Computed values

GAM run on intermetallic CrIrPt2 [P4/mmm, #123], Ga replacing Pt (GaPt), 1-in-16 replacement finished: mean density of states in a window of roughly ±0.4 eV centred on E_F = 1.066 states/eV per atom, electron spin polarization in an energy window around E_F = 50.85 %, net spin magnetic moment per cell = 19.79 Bohr magnetons, maximum atom-resolved spin moment = 2.852 Bohr magnetons
r2SCAN run on intermetallic Y2Sc2Ag3Hg5 [P1, #1] finished: mean density of states in a window of roughly ±0.4 eV centred on E_F = 0.584 states/eV per atom
r²SCAN+rVV10 run on Heusler FeCo2Ga, Si replacing Co (SiCo), 1-in-16 replacement finished: mean density of states in a window of roughly ±0.4 eV centred on E_F = 0.387 states/eV per atom, electron spin polarization in an energy window around E_F = -10.20 %, net spin magnetic moment per cell = 41.32 Bohr magnetons, maximum atom-resolved spin moment = 3.001 Bohr magnetons
r2SCAN run on YIrAsO [P4/nmm, #129], neutral Ir-site vacancy (VIr), 32-atom supercell finished: mean density of states in a window of roughly ±0.4 eV centred on E_F = 0.294 states/eV per atom
LDA run on Ti5V3Al2N6 (titanium vanadium aluminum nitride) [P3m1, #156] finished: mean density of states in a window of roughly ±0.4 eV centred on E_F = 0.500 states/eV per atom
r2SCAN run on Y9Sn3PTe5 [C2, #5], dopants on mutually distant sites finished: mean density of states in a window of roughly ±0.4 eV centred on E_F = 0.262 states/eV per atom
PBEsol run on intermetallic ScAu8Ga2 [C2/m, #12] finished: mean density of states in a window of roughly ±0.4 eV centred on E_F = 0.297 states/eV per atom, G_Hill = 24.20 GPa, Hill-averaged Young's modulus = 68.38 GPa, Poisson's ratio (Voigt–Reuss–Hill average) = 0.413, speed of sound (longitudinal, polycrystalline) = 3.234 km/s, v_t (polycrystal) = 1.245 km/s
PBEsol run on intermetallic Au2Ag [I4/mmm, #139], Cd replacing Ag (CdAg), 1-in-9 replacement finished: mean density of states in a window of roughly ±0.4 eV centred on E_F = 0.281 states/eV per atom
LDA (VWN) run on tetragonal diplatinum silicide, Ga replacing Pt (GaPt), x_Ga = 12.5% finished: mean density of states in a window of roughly ±0.4 eV centred on E_F = 0.390 states/eV per atom
r2SCAN run on Y3RhAl3Ge2 [P-62m] finished: mean density of states in a window of roughly ±0.4 eV centred on E_F = 0.283 states/eV per atom
r²SCAN+D3(BJ) run on intermetallic AuCu4 [C2/m, #12], neutral Au-site vacancy (VAu), 30-atom supercell finished: mean density of states in a window of roughly ±0.4 eV centred on E_F = 0.279 states/eV per atom
r²SCAN+SOC run on intermetallic Pd2Au3In [Fddd, #70] finished: mean density of states in a window of roughly ±0.4 eV centred on E_F = 0.320 states/eV per atom